MgCd2Se3 (space group P-3m1) / PET-OMAD-S (machine-learned potential) / shear modulus (VRH average): 33.19 GPa / Young's modulus (Voigt–Reuss–Hill average): 85.52 GPa / elastic constant C11: 110.6 GPa / elastic constant C12: 43.41 GPa / elastic constant C13: 48.19 GPa / elastic constant C33: 105.0 GPa